c-Si, Nb_i center, total magnetic moment 3 μB for q = +2 and 2 μB for q = +1
functional: DD-r²SCAN
remark: from an extrapolated curve; such barriers missed their lab check, and real ones can be far lower
classical capture barrier from the configuration-coordinate curves (electron capture at charge +2): 2.02 eV

α-quartz SiO2 in P3221, Ga_Si center, total magnetic moment 2 μB for q = +1 and 1 μB for q = 0, metastable configuration at q = 0
functional: HSE06
remark: from an extrapolated curve; such barriers missed their lab check, and real ones can be far lower
classical capture barrier from the configuration-coordinate curves (hole capture at charge 0): 0.17 eV
Marcus capture barrier (hole capture at charge 0): 0.18 eV

monoclinic HfO2, Hg_Hf center, total magnetic moment 1 μB for q = -3 and 0 μB for q = -4, metastable configuration at q = -3
functional: HISS
remark: one charge is never the lowest (negative U); it has rearranged away from the named sites; such barriers missed their lab check, and real ones can be far lower
classical capture barrier from the configuration-coordinate curves (electron capture at charge -3): 0.01 eV
Marcus capture barrier (electron capture at charge -3): 0.03 eV

4H-SiC, V_Si–O_C, hexagonal C site plus cubic (k) Si site, M(q = 0) = 2 μ_B, M(q = -1) = 1 μ_B
functional: r2SCAN
remark: from an extrapolated curve; such barriers missed their lab check, and real ones can be far lower
classical capture barrier from the configuration-coordinate curves (electron capture at charge 0): 0.52 eV

beta-Si3N4 in P63/m, Ag_i center, total magnetic moment 1 μB for q = -2 and 0 μB for q = -3
functional: HSE06
remark: one charge is never the lowest (negative U); such barriers missed their lab check, and real ones can be far lower
classical capture barrier from the configuration-coordinate curves (electron capture at charge -2): 0.02 eV
Marcus capture barrier (electron capture at charge -2): 0.02 eV

zinc-blende SiGe in F-43m, Nb on Si's site, an ordered alloy, net spin 0 μB at charge +1 and 1 μB at charge 0
functional: HSE06
remark: one vibration describes it poorly; such barriers missed their lab check, and real ones can be far lower
classical capture barrier from the configuration-coordinate curves (hole capture at charge 0): 0.24 eV
Marcus capture barrier (hole capture at charge 0): 0.03 eV

wurtzite GaN, H_i–Ge_Ga, total magnetic moment 1 μB for q = +1 and 0 μB for q = 0, metastable configuration at q = +1
functional: HISS
remark: one charge is never the lowest (negative U); the pair isn't bound at some charges; such barriers missed their lab check, and real ones can be far lower
classical capture barrier from the configuration-coordinate curves (electron capture at charge +1): 0.21 eV
Marcus capture barrier (electron capture at charge +1): 0.23 eV
classical capture barrier from the configuration-coordinate curves (hole capture at charge 0): 0.09 eV
Marcus capture barrier (hole capture at charge 0): 0.03 eV

β-Ga2O3 in C2/m, V_O center, O site with Ga coordination number 3 and average bond distance 1.91 Å, supercell moment 0 μB for charge +2, 1 μB for charge +1, metastable atomic arrangement for charge +2
functional: DD-r²SCAN
remark: one charge is never the lowest (negative U); one vibration describes it poorly; the host also self-traps holes; such barriers missed their lab check, and real ones can be far lower
classical capture barrier from the configuration-coordinate curves (hole capture at charge +1): 0.96 eV